Q: What does r2SCAN+rVV10//rev-vdW-DF2 give for Al(CH3)F2 adsorbed on Mo(111) (remark: the same calculation in rev-vdW-DF2 missed its lab check)?
A: The adsorption energy, with more negative values meaning stronger binding is -3.60 eV and the formation energy (reference phases: Al(s), CH4(g), HF(g), H2(g)) is -5.63 eV.

Task: estimate the RPBE-D3//r2SCAN+rVV10 result for EtOH adsorbed on fluorinated monoclinic HfO2(-111), with 18.3 F per nm² (molecular adsorbate, areal density 0.76 nm⁻²) (remark: not checked against measurements; the surface is metastable, as it has a lower form; a bond of the surface opens).
Answer: E_ad (negative values indicate attraction to the surface) -0.97 eV